Computed values

According to r²SCAN+rVV10, a shorted wurtzite-Al0.67Sc0.33N (0001) capacitor with W(110) as the lower and Al(111) as the upper electrode (8 cation planes thick, ordered alloy with zigzag chains of the rarer cation, bcc W and fcc Al strained to fit the film, abrupt single-domain model, polarized toward the top interface, planes counted from the interface that the polarization points away from) (remark: not checked against measurements) has a Fermi-level density of states of cation layer 1 of 0.050 per eV per cation, a Fermi-level density of states of cation layer 2 of 0.0052 per eV per cation, a Fermi-level density of states of cation layer 3 of 0.00071 per eV per cation, a Fermi-level density of states of cation layer 4 of 0.00010 per eV per cation, a Fermi-level density of states of cation layer 5 of 0.00016 per eV per cation and a Fermi-level density of states of cation layer 6 of 0.00069 per eV per cation.
According to r²SCAN+rVV10, a shorted capacitor of tetragonal (P4mm) PbZr0.5Ti0.5O3 (001) between Au(001) electrodes (17 cation planes thick, ending in (Zr,Ti)O2, ordered alloy, fcc Au strained to fit the film, abrupt single-domain model, planes counted from the interface that the polarization points away from) (remark: not checked against measurements) has a Fermi-level density of states of cation layer 1 of 0.012 per eV per cation, a Fermi-level density of states of cation layer 2 of 0.0060 per eV per cation, a Fermi-level density of states of cation layer 3 of 0.00099 per eV per cation, a Fermi-level density of states of cation layer 4 of 0.00010 per eV per cation, a Fermi-level density of states of cation layer 5 of 2.3e-05 per eV per cation and a Fermi-level density of states of cation layer 6 of 2.1e-06 per eV per cation.
At the r²SCAN+rVV10 level, a polar orthorhombic Hf0.5Zr0.5O2(111) thin film (space group Pca2_1) with rhodium (111) top and bottom electrodes shorted together (6 cation planes thick, ordered alloy, fcc Rh strained to fit the film, abrupt single-domain model, polarization counted from cubic fluorite, polarized from bottom to top, with one O vacancy just under cation plane 3 from the bottom (by its place in the cubic fluorite), on a site that is threefold in the bulk, one per 45 Å², neutral cell, planes counted from the interface that the polarization points away from) (remark: not checked against measurements; the defect may be spread over several sites) shows a Fermi-level density of states of cation layer 1 of 0.067 per eV per cation, a Fermi-level density of states of cation layer 2 of 0.0037 per eV per cation, a Fermi-level density of states of cation layer 3 of 0.00017 per eV per cation, a Fermi-level density of states of cation layer 4 of 0.00024 per eV per cation, a Fermi-level density of states of cation layer 5 of 0.0047 per eV per cation and a Fermi-level density of states of cation layer 6 of 0.080 per eV per cation.
According to r²SCAN+rVV10, the TiN/o-Hf0.5Zr0.5O2/TiN stack in short circuit ((001)-oriented Pca2_1 film, N-terminated (111) electrodes) (8 cation planes thick, ordered alloy, rock-salt TiN strained to fit the film, abrupt single-domain model, polarization counted from cubic fluorite, with 1 O added for each outermost cation at its top interface, polarized away from the top interface, planes counted from the interface that the polarization points away from) (remark: not checked against measurements; an electrode reconstructed) has a Fermi-level density of states of cation layer 1 of 0.00056 per eV per cation, a Fermi-level density of states of cation layer 2 of 3.9e-05 per eV per cation, a Fermi-level density of states of cation layer 3 of 2.4e-06 per eV per cation, a Fermi-level density of states of cation layer 4 of 8.2e-07 per eV per cation, a Fermi-level density of states of cation layer 5 of 3.9e-06 per eV per cation and a Fermi-level density of states of cation layer 6 of 2.3e-05 per eV per cation.
At the r²SCAN+rVV10 level, the IrO2/o-Hf0.5Zr0.5O2/IrO2 stack in short circuit ((001)-oriented Pca2_1 film, O-terminated (100) electrodes) (8 cation planes thick, ordered alloy, rutile IrO2 strained to fit the film, abrupt single-domain model, polarization counted from cubic fluorite, with 1 O added for each outermost cation at its top interface, polarized toward the top interface, planes counted from the interface that the polarization points away from) (remark: not checked against measurements) shows a Fermi-level density of states of cation layer 1 of 0.060 per eV per cation, a Fermi-level density of states of cation layer 2 of 0.0042 per eV per cation, a Fermi-level density of states of cation layer 3 of 0.00067 per eV per cation, a Fermi-level density of states of cation layer 4 of 0.00030 per eV per cation, a Fermi-level density of states of cation layer 5 of 0.0011 per eV per cation and a Fermi-level density of states of cation layer 6 of 0.0021 per eV per cation.
At the r²SCAN+rVV10 level, a shorted capacitor of polar (Pca21) Hf0.5Zr0.5O2 (001) between Ti-ended TiB2(0001) electrodes (8 cation planes thick, ordered alloy, AlB2-type TiB2 strained to fit the film, abrupt single-domain model, polarization counted from cubic fluorite, polarized from bottom to top, with one O moved from the film's outermost layer into the electrode at the top interface, one per 79 Å², neutral cell, planes counted from the interface that the polarization points away from) (remark: not checked against measurements) shows a Fermi-level density of states of cation layer 1 of 0.12 per eV per cation, a Fermi-level density of states of cation layer 2 of 0.010 per eV per cation, a Fermi-level density of states of cation layer 3 of 0.0012 per eV per cation, a Fermi-level density of states of cation layer 4 of 0.0012 per eV per cation, a Fermi-level density of states of cation layer 5 of 0.012 per eV per cation and a Fermi-level density of states of cation layer 6 of 0.10 per eV per cation.
At the r²SCAN+rVV10 level, a zero-bias junction of w-Al0.86Sc0.14N(0001) with N-terminated TaN(111) on both sides (8 cation layers, cation-ordered alloy with the minority species in zigzag chains, rocksalt-structured TaN strained into lattice match with the film, sharp-interface monodomain model, layers indexed from the interface at the tail of P) (remark: not checked against measurements; an electrode reconstructed) shows a Fermi-level density of states of cation layer 1 of 0.00021 per eV per cation, a Fermi-level density of states of cation layer 2 of 3.7e-05 per eV per cation, a Fermi-level density of states of cation layer 3 of 3e-06 per eV per cation, a Fermi-level density of states of cation layer 4 of 2.3e-06 per eV per cation, a Fermi-level density of states of cation layer 5 of 7.9e-06 per eV per cation and a Fermi-level density of states of cation layer 6 of 6.6e-05 per eV per cation.
According to r²SCAN+rVV10, a wurtzite AlN(0001) capacitor with Ru(0001) electrodes under short-circuit boundary conditions (8 cation planes thick, hcp Ru strained to fit the film, abrupt single-domain model, with 2/3 N added for each outermost cation at its top interface, polarized toward the top interface, planes counted from the interface that the polarization points away from) (remark: not checked against measurements) has a Fermi-level density of states of cation layer 1 of 0.0070 per eV per cation, a Fermi-level density of states of cation layer 2 of 0.00071 per eV per cation, a Fermi-level density of states of cation layer 3 of 7.4e-05 per eV per cation, a Fermi-level density of states of cation layer 4 of 1e-05 per eV per cation, a Fermi-level density of states of cation layer 5 of 2.5e-05 per eV per cation and a Fermi-level density of states of cation layer 6 of 0.00020 per eV per cation.
At the r²SCAN+rVV10 level, a short-circuited Al(111)/wurtzite Al0.86B0.14N(0001)/Al(111) capacitor (abrupt-interface single-domain slab with 8 cation planes, minority cations forming ordered zigzag chains, film lattice imposed in plane on fcc Al, polarization directed toward higher plane numbers) (remark: not checked against measurements; the electrode is strained by up to 5.2%; an electrode reconstructed) shows a Fermi-level density of states of cation layer 1 of 0.0039 per eV per cation, a Fermi-level density of states of cation layer 2 of 0.00054 per eV per cation, a Fermi-level density of states of cation layer 3 of 5.7e-05 per eV per cation, a Fermi-level density of states of cation layer 4 of 1.3e-05 per eV per cation, a Fermi-level density of states of cation layer 5 of 6.5e-05 per eV per cation and a Fermi-level density of states of cation layer 6 of 0.00045 per eV per cation.
At the r²SCAN+rVV10 level, a shorted metal-ferroelectric-metal structure of Pca2_1 HfO2(111) with Ru(0001) as top and bottom electrodes (6 cation planes thick, hcp Ru strained to fit the film, abrupt single-domain model, polarization counted from cubic fluorite, with 1/2 F added for each outermost cation at its top interface, polarized toward the top interface, planes counted from the interface that the polarization points away from) (remark: not checked against measurements) shows a Fermi-level density of states of cation layer 1 of 0.10 per eV per cation, a Fermi-level density of states of cation layer 2 of 0.0050 per eV per cation, a Fermi-level density of states of cation layer 3 of 0.00024 per eV per cation, a Fermi-level density of states of cation layer 4 of 0.00011 per eV per cation, a Fermi-level density of states of cation layer 5 of 0.0022 per eV per cation and a Fermi-level density of states of cation layer 6 of 0.056 per eV per cation.
At the r²SCAN+rVV10 level, tetragonal (P4mm) PbTiO3(001) sandwiched between short-circuited Cu(001) electrodes (16 cation planes terminated by TiO2 (bottom) and PbO (top), fcc Cu strained to the film's in-plane lattice, abrupt, single domain, up-polarized state reached by spontaneous back-switching from down, planes numbered from the bottom electrode) (remark: not checked against measurements; the electrode is strained by up to 8.7%) shows a Fermi-level density of states of cation layer 1 of 0.042 per eV per cation, a Fermi-level density of states of cation layer 2 of 0.0028 per eV per cation, a Fermi-level density of states of cation layer 3 of 0.0022 per eV per cation, a Fermi-level density of states of cation layer 4 of 7.9e-05 per eV per cation, a Fermi-level density of states of cation layer 5 of 0.00011 per eV per cation and a Fermi-level density of states of cation layer 6 of 2.8e-06 per eV per cation.
At the r²SCAN+rVV10 level, a polar orthorhombic Hf0.5Zr0.5O2(111) thin film (space group Pca2_1) with iridium (111) top and bottom electrodes shorted together (6 cation planes thick, ordered alloy, fcc Ir strained to fit the film, abrupt single-domain model, polarization counted from cubic fluorite, with 1/2 F added for each outermost cation at its top interface, polarized toward the top interface, planes counted from the interface that the polarization points away from) (remark: not checked against measurements) shows a Fermi-level density of states of cation layer 1 of 0.045 per eV per cation, a Fermi-level density of states of cation layer 2 of 0.0028 per eV per cation, a Fermi-level density of states of cation layer 3 of 0.00015 per eV per cation, a Fermi-level density of states of cation layer 4 of 0.00011 per eV per cation, a Fermi-level density of states of cation layer 5 of 0.0024 per eV per cation and a Fermi-level density of states of cation layer 6 of 0.039 per eV per cation.
According to r²SCAN+rVV10, a short-circuited Mo(110)/wurtzite Al0.67Sc0.33N(0001)/Mo(110) capacitor (8 cation planes thick, ordered alloy with zigzag chains of the rarer cation, bcc Mo strained to fit the film, abrupt single-domain model, with 1 N removed and 1 O added for each outermost cation at its top interface, polarized toward the top interface, planes counted from the interface that the polarization points away from) (remark: not checked against measurements) has a Fermi-level density of states of cation layer 1 of 0.043 per eV per cation, a Fermi-level density of states of cation layer 2 of 0.0050 per eV per cation, a Fermi-level density of states of cation layer 3 of 0.00068 per eV per cation, a Fermi-level density of states of cation layer 4 of 0.00010 per eV per cation, a Fermi-level density of states of cation layer 5 of 8.7e-05 per eV per cation and a Fermi-level density of states of cation layer 6 of 0.00040 per eV per cation.
According to r²SCAN+rVV10, a zero-bias junction of w-Zn0.67Mg0.33O(0001) with Ti-terminated TiC(111) on both sides (film 8 cation layers thick, zigzag-chain ordering of the rarer cation, NaCl-type TiC coherently strained to the film, monodomain, layers numbered from the interface at the tail of P) (remark: not checked against measurements; the electrode is strained by up to 6.1%; an interface reacted) has a Fermi-level density of states of cation layer 1 of 0.015 per eV per cation, a Fermi-level density of states of cation layer 2 of 0.0060 per eV per cation, a Fermi-level density of states of cation layer 3 of 0.0030 per eV per cation, a Fermi-level density of states of cation layer 4 of 0.0012 per eV per cation, a Fermi-level density of states of cation layer 5 of 0.00069 per eV per cation and a Fermi-level density of states of cation layer 6 of 0.0049 per eV per cation.
According to r²SCAN+rVV10, a short-circuited Al(111)/wurtzite Al0.67Sc0.33N(0001)/Al(111) capacitor (8 cation planes thick, ordered alloy with zigzag chains of the rarer cation, fcc Al strained to fit the film, abrupt single-domain model, polarized from bottom to top, with one N vacancy in the layer of cation plane 6 from the bottom, one per 55 Å², neutral cell, planes counted from the interface that the polarization points away from) (remark: not checked against measurements; an electrode reconstructed) has a Fermi-level density of states of cation layer 1 of 0.043 per eV per cation, a Fermi-level density of states of cation layer 2 of 0.0052 per eV per cation, a Fermi-level density of states of cation layer 3 of 0.0011 per eV per cation, a Fermi-level density of states of cation layer 4 of 0.00061 per eV per cation, a Fermi-level density of states of cation layer 5 of 0.00090 per eV per cation and a Fermi-level density of states of cation layer 6 of 0.0036 per eV per cation.
At the r²SCAN+rVV10 level, a short-circuited W(110)/wurtzite Zn0.67Mg0.33O(0001)/W(110) capacitor (8 cation planes thick, ordered alloy with zigzag chains of the rarer cation, bcc W strained to fit the film, single domain, planes counted from the interface that the polarization points away from) (remark: not checked against measurements; the electrode is strained by up to 5.7%; an interface reacted) shows a Fermi-level density of states of cation layer 1 of 0.045 per eV per cation, a Fermi-level density of states of cation layer 2 of 0.013 per eV per cation, a Fermi-level density of states of cation layer 3 of 0.011 per eV per cation, a Fermi-level density of states of cation layer 4 of 0.0080 per eV per cation, a Fermi-level density of states of cation layer 5 of 0.0049 per eV per cation and a Fermi-level density of states of cation layer 6 of 0.0028 per eV per cation.